Simulation summary

Formula	Space group	System	Functional	Volume [Å³/atom]
La2P	#139	-0.75% biaxial strain in the (001) plane	DFT-LDA	26.0